DFT results

[r²SCAN] c-boron monophosphide, -3% (110) biaxial strain: D_calc = 3.143 g/cc, mean nearest-neighbour (NN) spacing = 1.913 Å, shortest P–neighbor distance in the first coordination shell = 1.913 Å, longest P–X distance (X = first-shell neighbor) = 1.944 Å, ε⊥ (normal to the (110) plane) = 0.812 %; vs observed: unstrained BP (sphalerite, F-43m): density = 2.97 g/cm³ (theoretical (X-ray) density)
[PBEsol] triclinic Bi₃SbSi₂O₁₀ in No. 1: D_calc = 7.285 g/cc, mean nearest-neighbour (NN) spacing = 1.882 Å, cell length a = 5.320 Å, length of lattice vector b = 5.446 Å, c lattice constant = 8.054 Å, average distance from Bi to its 6 nearest neighbors = 2.369 Å
[r2SCAN+rVV10] MnCoNi2Te8 in C2/m (remark: not the ground state): D_calc = 7.326 g/cc, mean nearest-neighbour (NN) spacing = 2.565 Å, cell length a = 11.02 Å, length of lattice vector b = 7.732 Å, c lattice constant = 8.631 Å, lattice angle β of the conventional cell = 129.5 deg
[r²SCAN] trigonal In₂Ga₂SbAs₃ in No. 156: D_calc = 5.470 g/cc, mean nearest-neighbour (NN) spacing = 2.534 Å, cell length a = 4.236 Å, c lattice constant = 13.98 Å, ⟨dNN⟩ (Sb site, 4-fold coordination) = 2.673 Å
[r²SCAN] tetragonal Ti₅AgAl₄ in No. 123: D_calc = 4.672 g/cc, mean nearest-neighbour (NN) spacing = 2.806 Å, cell length a = 2.814 Å, c lattice constant = 20.44 Å, ⟨dNN⟩ (Ag site, 12-fold coordination) = 2.888 Å
[r²SCAN] hexagonal TiMoN₂ in No. 174: D_calc = 6.835 g/cc, mean nearest-neighbour (NN) spacing = 2.014 Å, cell length a = 5.085 Å, c lattice constant = 5.594 Å, d_avg (Ti site to first-shell neighbours) = 2.079 Å
[r²SCAN] orthorhombic TaNb₂V₂Mo in No. 65: D_calc = 9.716 g/cc, mean nearest-neighbour (NN) spacing = 2.691 Å, cell length a = 3.216 Å, length of lattice vector b = 4.595 Å, c lattice constant = 13.06 Å, ⟨dNN⟩ (V site, 8-fold coordination) = 2.740 Å
[r²SCAN] Nb2Co5Ni in Cmmm: D_calc = 9.200 g/cc, mean nearest-neighbour (NN) spacing = 2.545 Å, cell length a = 5.125 Å, length of lattice vector b = 7.427 Å, c lattice constant = 5.114 Å, average distance from Co to its 12 nearest neighbors = 2.581 Å